DFT results

* GaSF, Br incorporated on the S sublattice in a sheet, 1/12 substitution: DFT (r2SCAN) (remark: doubtful) work function Φ 3.02 eV
* (1 1 0) cubic ordered Mg0.5Zn0.5Ag surface (Fm-3m, cubic), t_film = 6.8 Å: BLYP work function Φ 3.87 eV
* YIr2P2, (100) thin film, with a thickness of about 8 Å, orientation given in the ordered crystal's own axes: DFT (PBEsol) work function Φ 4.29 eV
* SrTl3, (111) thin film, thickness of about 8 Å, with substitution of the outermost Sr by La: LDA+SOC work function Φ 3.65 eV